crystal & system & theory & remark & average energy above E$_{V}$ of the second-lowest minority-spin Re d-derived level in the CB [eV] & band bottom of the second-lowest minority spin Re d resonance in the conduction band relative to E$_{V}$ [eV] & E$_{top}$ − E$_{VBM}$ of the second-lowest minority-spin Re d-derived level in the conduction band [eV] & filling of the second-lowest minority-channel Re d resonance in the conduction band [%] & rhenium fraction of the second-lowest minority-spin Re d-derived level in the conduction band [%] \\
\hline
β-Ga$_{2}$O$_{3}$ (C2/m) with substitutional Re_Ga at a concentration of 1.6×10²¹ cm⁻³ (4.17% of Ga sites) & periodic array of neutral dopants, site beside 6 O, at the undoped r2SCAN lattice, site symmetry m, no spin-orbit coupling & TASK on r2SCAN geometries & not checked against measurements; dopant states pin the Fermi level, so the carrier count is an estimate & 5.90 & 5.66 & 6.12 & 0.0 & 74 \\
Re-substituted InGaZnO$_{4}$ (R3m, 11.1% of the Zn sublattice, 1.4×10²¹ cm⁻³) & crystal with Ga and Zn in separate layers, periodic array of neutral dopants, at the undoped r2SCAN lattice, site symmetry 1, no spin-orbit coupling & HSE06 on r2SCAN geometries & not checked against measurements; another form is close in energy, and other methods may prefer it & 6.15 & 6.07 & 6.24 & 0.0 & 54 \\